Computed values

| crystal | symmetry | system | functional | shear modulus G at small strain [GPa] |
|---|---|---|---|---|
| cobalt metal (Co) | P63/mmc, No. 194 | shear plane (11-22), shear direction [11-2-3], remaining stresses zero | PBEsol | 142 |